| Formula | System | Theory | Remark | Atoms-in-molecules (AIM) charge on Cu in the ground state [e] | Bader charge of Cu with the core hole (hole charge included) [e] |
|---|---|---|---|---|---|
| clean Cu(111) surface | surface Cu atom (bonded to 9 Cu, and to Zn of the adsorbate; level with the adsorbate-free surface's top heavy atom; one of 3 alike) beside reacted ZnEt2 (split into C2H5Zn (on Cu) and C2H5 (on Cu)), adsorbate coverage of 0.67 per nm² | r2SCAN on r2SCAN+rVV10 geometries | other products may be lower | -0.08 | 0.41 |